DFT results

interstitial O in amorphous InGaZnO4 (cooled at 270 K/ps) (at a site where it rests at charge 0 as a peroxide ion, with O bonded to Ga at 1.84 Å, Zn at 2.01 Å, and O bonded to In at 2.13 Å, Fermi level at the conduction band minimum, against ½O2) was studied in HISS (remark: a learned potential made the glass; not checked against measurements, and a related check on crystals missed; one site in one model), where its formation energy at charge 0 equals 1.07 eV and its formation energy at charge -2 equals -1.77 eV.